Calculations on Cd_{In} in chalcopyrite silver indium telluride (1 in 8) with DFT-r2SCAN yield a mean dopant–neighbour distance over the 4 closest atoms of 2.825 Å and a relative variation of the volume per atom of -0.510 %.

With DFT-PBEsol, we obtain for Cd_{V} in cubic hafnium pyrovanadate (Pa-3, no. 205) (1 in 8) a mean dopant–neighbour distance over the 4 closest atoms of 2.084 Å and a relative variation of the volume per atom of 1.970 %.